Simulation summary

At the ωB97M-V/SMD//B3LYP-D4 level, the MoO$_2$(OH)-NHMoO$_2$OH + HF reaction in water (Mo–N cleavage, cluster model of an oxidized Mo nitride surface) (3 additional explicit water molecules, 1 M etchant, pathway in which the metal first binds the incoming group) (remark: this method missed its lab check; the metal has fewer neighbors than in many solids, so may react far more easily than its film; the metal may hold too few waters; ωB97M-V's barriers on metals are below measured ones; forms with a further bridge, which can be much lower, were left out) shows an in vacuo electronic energy contribution to the free energy of activation at 25 °C of -53.2 kJ/mol, an implicit solvation term in ΔG‡ (25 °C) of 86.7 kJ/mol, a ΔZPVE term in ΔG‡ (25 °C) of -11.1 kJ/mol, a thermal enthalpy part of the Gibbs energy barrier at 25 °C of 0.3 kJ/mol and an entropic barrier −TΔS‡ at 25 °C of -1.9 kJ/mol.
According to ωB97M-V/SMD//B3LYP-D4, the reaction in water of the H$_2$PO$_4$⁻ anion with the silicon nitride model compound Si(NH$_2$)(OH)$_2$-NH$_2$ to break the Si–N bond (microsolvated by 3 extra waters, 1 mol/L etchant, associative route) (remark: this method missed its lab check; ωB97M-V's Si-N barriers are far below those from measured etch rates) has an in vacuo electronic energy contribution to the free energy of activation at 25 °C of 45.5 kJ/mol, an implicit solvation term in ΔG‡ (25 °C) of -82.5 kJ/mol, a ΔZPVE term in ΔG‡ (25 °C) of 13.2 kJ/mol, a thermal enthalpy part of the Gibbs energy barrier at 25 °C of -1.8 kJ/mol and an entropic barrier −TΔS‡ at 25 °C of 53.3 kJ/mol.
According to ωB97M-V/SMD//B3LYP-D4, the aqueous cleavage of the Si-H bond of Si(OH)3-H by OH⁻ with N(CH3)4⁺ (3 further explicit waters, etchant at 1 mol/L, its parts already together, associative path) (remark: this method missed its lab check; B3LYP-D4 and ωB97M-V disagree, so the saddle may be misplaced) has an in vacuo electronic energy contribution to the free energy of activation at 25 °C of 78.2 kJ/mol, an implicit solvation term in ΔG‡ (25 °C) of -17.5 kJ/mol, a ΔZPVE term in ΔG‡ (25 °C) of -10.3 kJ/mol, a thermal enthalpy part of the Gibbs energy barrier at 25 °C of -1.0 kJ/mol and an entropic barrier −TΔS‡ at 25 °C of 1.9 kJ/mol.
At the ωB97M-V/SMD//B3LYP-D4 level, the aqueous cleavage of the Al-Sb bond of Al(OH)2(H2O)-SbH2 (a cluster model of AlSb) by acid hydrolysis with H3O⁺ (3 further explicit waters, etchant at 1 mol/L, hydrolysis) (remark: this method missed its lab check; the metal has fewer neighbors than in many solids, so may react far more easily than its film; the metal may hold too few waters; ωB97M-V's barriers on metals are below measured ones) shows an in vacuo electronic energy contribution to the free energy of activation at 25 °C of 90.4 kJ/mol, an implicit solvation term in ΔG‡ (25 °C) of -72.3 kJ/mol, a ΔZPVE term in ΔG‡ (25 °C) of 2.8 kJ/mol, a thermal enthalpy part of the Gibbs energy barrier at 25 °C of -1.6 kJ/mol and an entropic barrier −TΔS‡ at 25 °C of 4.2 kJ/mol.
At the ωB97M-V/SMD//B3LYP-D4 level, the aqueous reaction in which H$_2$SO$_5$ oxidizes the silicon–silicon bond of SiF$_2$-Si on an edge of the hydrogen-capped ten-silicon cage representing the silicon (100) face (nonconcerted oxidation, 3 additional explicit H₂O, 1 M preformed etchant complex) (remark: this method missed its lab check) shows an in vacuo electronic energy contribution to the free energy of activation at 25 °C of 160.1 kJ/mol, an implicit solvation term in ΔG‡ (25 °C) of -140.9 kJ/mol, a ΔZPVE term in ΔG‡ (25 °C) of 3.5 kJ/mol, a thermal enthalpy part of the Gibbs energy barrier at 25 °C of -0.5 kJ/mol and an entropic barrier −TΔS‡ at 25 °C of 59.9 kJ/mol.
According to ωB97M-V/SMD//B3LYP-D4, the aqueous MoO$_2$(OH)-OMoO$_2$OH + NH$_3$ reaction (Mo–O cleavage, MoO$_3$ cluster model) (3 additional explicit water molecules, 1 M etchant, pathway in which the metal first binds the incoming group) (remark: this method missed its lab check; B3LYP-D4 and ωB97M-V disagree, so the saddle may be misplaced; the metal has fewer neighbors than in many solids, so may react far more easily than its film; the metal may hold too few waters; ωB97M-V's barriers on metals are below measured ones; forms with a further bridge, which can be much lower, were left out) has an in vacuo electronic energy contribution to the free energy of activation at 25 °C of -12.8 kJ/mol, a ΔZPVE term in ΔG‡ (25 °C) of -7.8 kJ/mol and a thermal enthalpy part of the Gibbs energy barrier at 25 °C of 2.6 kJ/mol.
At the ωB97M-V/SMD//B3LYP-D4 level, the reaction in water of the NH$_2$O⁻ anion with the silicon nitride model compound Si(NH$_2$)$_2$F-NHSiH$_3$ to break the Si–N bond (microsolvated by 3 extra waters, 1 mol/L etchant, associative route) (remark: this method missed its lab check; ωB97M-V's Si-N barriers are far below those from measured etch rates) shows an in vacuo electronic energy contribution to the free energy of activation at 25 °C of 74.0 kJ/mol, an implicit solvation term in ΔG‡ (25 °C) of 2.9 kJ/mol, a ΔZPVE term in ΔG‡ (25 °C) of -12.1 kJ/mol, a thermal enthalpy part of the Gibbs energy barrier at 25 °C of 1.7 kJ/mol and an entropic barrier −TΔS‡ at 25 °C of -4.8 kJ/mol.
According to ωB97M-V/SMD//B3LYP-D4, the aqueous cleavage of the Si-N bond of Si(SiH3)3-NHSiH3 (a cluster model of silicon-rich nitride) by F⁻ (microsolvated by 3 extra waters, 1 mol/L etchant, associative route) (remark: this method missed its lab check; the vibrations don't confirm a saddle; ωB97M-V's Si-N barriers are far below those from measured etch rates) has an in vacuo electronic energy contribution to the free energy of activation at 25 °C of -44.9 kJ/mol, an implicit solvation term in ΔG‡ (25 °C) of 53.3 kJ/mol, a ΔZPVE term in ΔG‡ (25 °C) of 6.2 kJ/mol, a thermal enthalpy part of the Gibbs energy barrier at 25 °C of -2.3 kJ/mol and an entropic barrier −TΔS‡ at 25 °C of 61.8 kJ/mol.
According to ωB97M-V/SMD//B3LYP-D4, NH$_2$O⁻ (aq) cleavage of Si-H at an edge SiH-H group of a 10-atom, H-passivated silicon cage representing a (100) surface (microsolvated by 3 extra waters, 1 mol/L etchant, associative route) (remark: this method missed its lab check) has an in vacuo electronic energy contribution to the free energy of activation at 25 °C of -41.1 kJ/mol, an implicit solvation term in ΔG‡ (25 °C) of 49.9 kJ/mol, a ΔZPVE term in ΔG‡ (25 °C) of -0.3 kJ/mol, a thermal enthalpy part of the Gibbs energy barrier at 25 °C of 0.0 kJ/mol and an entropic barrier −TΔS‡ at 25 °C of 56.9 kJ/mol.
At the ωB97M-V/SMD//B3LYP-D4 level, the aqueous cleavage of the Ge-Ge bond of Ge(OH)-Ge at a corner of a ten-atom germanium cage capped with H, as on a (111) face (a cluster model of germanium), by HF$_2$⁻ (microsolvated by 3 extra waters, 1 mol/L etchant, associative route) (remark: this method missed its lab check; ωB97M-V's barriers for Ge and SiGe are far above those from measured etch rates) shows an in vacuo electronic energy contribution to the free energy of activation at 25 °C of -8.4 kJ/mol, an implicit solvation term in ΔG‡ (25 °C) of 74.7 kJ/mol, a ΔZPVE term in ΔG‡ (25 °C) of 7.9 kJ/mol, a thermal enthalpy part of the Gibbs energy barrier at 25 °C of 0.4 kJ/mol and an entropic barrier −TΔS‡ at 25 °C of 55.9 kJ/mol.
At the ωB97M-V/SMD//B3LYP-D4 level, the aqueous cleavage of the Si-Si bond of SiH-Si at a corner of a ten-atom cage cut from silicon and capped with H, as on a (111) face (a cluster model of silicon) by acid hydrolysis with H3O⁺ (3 extra explicit H2O, [etchant] = 1 M, direct route, no adduct) (remark: this method missed its lab check; probably too high, as the hydronium must stay beside the bond) shows an in vacuo electronic energy contribution to the free energy of activation at 25 °C of 166.7 kJ/mol, an implicit solvation term in ΔG‡ (25 °C) of -19.2 kJ/mol, a ΔZPVE term in ΔG‡ (25 °C) of -8.4 kJ/mol, a thermal enthalpy part of the Gibbs energy barrier at 25 °C of -0.3 kJ/mol and an entropic barrier −TΔS‡ at 25 °C of 55.4 kJ/mol.
According to ωB97M-V/SMD//B3LYP-D4, the aqueous cleavage of the Sc-O bond of Sc(OH)2(H2O)-OSi(OH)3 (a cluster model of a silicate of Sc) by acid hydrolysis with H3O⁺ (3 further explicit waters, etchant at 1 mol/L, hydrolysis) (remark: this method missed its lab check; the metal has fewer neighbors than in many solids, so may react far more easily than its film; the metal may hold too few waters; ωB97M-V's barriers on metals are below measured ones; forms with a further bridge, which can be much lower, were left out) has an in vacuo electronic energy contribution to the free energy of activation at 25 °C of 56.6 kJ/mol, an implicit solvation term in ΔG‡ (25 °C) of 3.4 kJ/mol, a ΔZPVE term in ΔG‡ (25 °C) of -5.0 kJ/mol, a thermal enthalpy part of the Gibbs energy barrier at 25 °C of -4.0 kJ/mol and an entropic barrier −TΔS‡ at 25 °C of 8.0 kJ/mol.